Within PBEsol, BaSbAs (space group P3m1) is found to have a density of states within about 0.2 eV of the Fermi energy of 0.195 states/eV per atom and a Fermi-surface average of vF of 6.081 10⁵ m/s.

the (101) Ru₄PdSi₅ surface (space group P4/mmm) (11.4 Å film) was studied in r2SCAN, where its density of states within about 0.2 eV of the Fermi energy equals 0.295 states/eV per atom.

Within HISS, the (100) RuNi₄Al₅ surface (space group C2/m) (17.8 Å film) is found to have a density of states within about 0.2 eV of the Fermi energy of 0.255 states/eV per atom.

Within r2SCAN, the (100) Cu₃Sn surface (space group I4/mmm) (3.8 Å film) (remark: doubtful) is found to have a density of states within about 0.2 eV of the Fermi energy of 0.419 states/eV per atom.

Within r2SCAN, the (112̄0) HfTaB₄ surface (space group P6/mmm) (4.7 Å film) is found to have a density of states within about 0.2 eV of the Fermi energy of 0.395 states/eV per atom.

A (10-10) film of Y₃CuAl₅ (about 12 Å thick (on the ordered crystal's own axes)) was studied in MS-PBEl, where its density of states within about 0.2 eV of the Fermi energy equals 0.433 states/eV per atom.

Within HSE06, TiRu₃RhAl₃ (space group P4mm) (remark: doubtful) is found to have a density of states within about 0.2 eV of the Fermi energy of 0.305 states/eV per atom.

the (010) Sc₂CoSi₂ surface (space group C2/m) (5.9 Å film) was studied in PBEsol, where its density of states within about 0.2 eV of the Fermi energy equals 0.967 states/eV per atom.

A (11-20) film of InGa₄Bi (about 7 Å thick, with Zn for the outermost Ga) was studied in r2SCAN, where its density of states within about 0.2 eV of the Fermi energy equals 0.443 states/eV per atom.

A (100) film of Y₃Sc₇ (about 8 Å thick ({110} on the underlying cubic axes)) was studied in rMS-RPBEl, where its density of states within about 0.2 eV of the Fermi energy equals 1.894 states/eV per atom.

the (100) Hf₄Se surface (space group I4̄2d) (16.5 Å film) was studied in HSEsol, where its density of states within about 0.2 eV of the Fermi energy equals 0.405 states/eV per atom.

the (112̄0) Ta₂WMoP₄ surface (space group P6̄m2) (6.5 Å film) was studied in r2SCAN, where its density of states within about 0.2 eV of the Fermi energy equals 0.871 states/eV per atom.

Within PBEsol, TiWP₂ (space group P3̄m1) is found to have a density of states within about 0.2 eV of the Fermi energy of 0.409 states/eV per atom, a Fermi-surface average of vF of 3.285 10⁵ m/s, a VRH shear modulus G of 133.2 GPa, a Young's modulus (Voigt–Reuss–Hill average) of 326.4 GPa, an elastic tensor component C11 of 292.1 GPa and an elastic tensor component C12 of 101.0 GPa.

the (010) SrSn₅ surface (space group Immm) (13.9 Å film) was studied in PBEsol (remark: doubtful), where its density of states within about 0.2 eV of the Fermi energy equals 0.582 states/eV per atom.

The (010) surface of Ba3Zn4Ge2 (space group C2/m) (8.8 Å film) was studied in r²SCAN+SOC, where its density of states within about 0.2 eV of the Fermi energy equals 0.604 states/eV per atom.

Within r2SCAN, a (11-20) film of La3ZnN (about 11 Å thick (on the ordered crystal's own axes)) is found to have a density of states within about 0.2 eV of the Fermi energy of 0.819 states/eV per atom.